First-principles data

NiTiGe [No. 62], -2% uniaxial strain along [010] / MACE-MPA-0 (machine-learned potential) / strain energy Es 2.182 meV atom⁻¹ / axial stress under uniaxial loading (tensile positive) -2.447 GPa